Calculated properties

Task: estimate the r2SCAN+SOC result for the LuPtP(11-20) surface [P-6m2] (t_film = 8.1 Å).
Answer: density of states within about 0.2 eV of the Fermi level 0.317 states/eV per atom

Q: What does PBEsol give for Mn2Co2SiGe [P-6m2]?
A: The density of states within about 0.2 eV of the Fermi level is 0.788 states/eV per atom, the spin polarisation near the Fermi level is -16.57 % and the largest spin moment on one atom is 2.272 μB.

Task: estimate the MGGAC result for the ZrTiPdIn(1 1 0) surface [P4mm] (t_film = 6.4 Å).
Answer: density of states within about 0.2 eV of the Fermi level 0.745 states/eV per atom

Task: estimate the TM result for the (101) surface of Pd4As [P-421c] (7.6 Å film).
Answer: density of states within about 0.2 eV of the Fermi level 0.614 states/eV per atom

Task: estimate the r2SCAN result for the TaCu2Zn3(1 1 0) surface [P4/mmm] (t_film = 4.0 Å) (remark: doubtful).
Answer: density of states within about 0.2 eV of the Fermi level 0.432 states/eV per atom

Q: What does PBEsol give for the (10-10) surface of CaCd2 [P63/mmc] (15.4 Å film)?
A: The density of states within about 0.2 eV of the Fermi level is 0.547 states/eV per atom.

Task: estimate the LDA result for the NbFe2In(1 1 0) surface [Fm-3m] (t_film = 8.6 Å).
Answer: density of states within about 0.2 eV of the Fermi level 1.027 states/eV per atom, spin polarisation near the Fermi level -40.36 % and largest spin moment on one atom 1.859 μB

Q: What does PBEsol give for YPt2GaGe [P4/nmm]?
A: The density of states within about 0.2 eV of the Fermi level is 0.578 states/eV per atom, the elastic constant C11 is 180.1 GPa, the elastic constant C12 is 103.3 GPa, the elastic constant C13 is 140.3 GPa, the elastic constant C33 is 208.6 GPa and the elastic constant C44 is 45.42 GPa.

Q: What does r2SCAN+SOC give for the (100) surface of PdTe5 [P2/m] (5.1 Å film)?
A: The density of states within about 0.2 eV of the Fermi level is 0.417 states/eV per atom.

Task: estimate the r2SCAN result for ScZrZn2 [Cmcm].
Answer: density of states within about 0.2 eV of the Fermi level 0.737 states/eV per atom

Task: estimate the PBEsol result for the MoIr4Cu3Al4(1 0 0) surface [C2] (t_film = 4.1 Å).
Answer: density of states within about 0.2 eV of the Fermi level 0.823 states/eV per atom

Task: estimate the HSE06 result for the Y3Co2Ni(1 1 0) surface [P4/mmm] (t_film = 9.4 Å).
Answer: density of states within about 0.2 eV of the Fermi level 0.602 states/eV per atom, spin polarisation near the Fermi level -0.48 % and largest spin moment on one atom 1.762 μB

Task: estimate the PBEsol result for the (001) surface of Au2Pd3Sn2 [C2/m] (19.6 Å film).
Answer: density of states within about 0.2 eV of the Fermi level 0.385 states/eV per atom

Task: estimate the r2SCAN result for the Co3CuAl2(11-20) surface [P3m1] (t_film = 7.8 Å).
Answer: density of states within about 0.2 eV of the Fermi level 0.549 states/eV per atom, spin polarisation near the Fermi level -22.40 % and largest spin moment on one atom 1.898 μB

Q: What does PBEsol give for the Ti2NbSb(1 1 0) surface [P4/mmm] (t_film = 7.3 Å)?
A: The density of states within about 0.2 eV of the Fermi level is 1.193 states/eV per atom.

Q: What does LDA give for a (110)-oriented film of TiTaMnIr (t ≈ 9 Å, outermost Ir atoms replaced with Pt)?
A: The density of states within about 0.2 eV of the Fermi level is 0.620 states/eV per atom.